Simulation summary

crystal	symmetry	method	mean atomic volume [A^3/atom]
HgLa2O2Cl4	P-4m2	r2SCAN meta-GGA	23.0
Ba3MnN3	P63/m	r2SCAN meta-GGA	22.8
Lu2MoO6	I-42m	r2SCAN meta-GGA	13.6
β-CuN3	-	r²SCAN+rVV10	12.1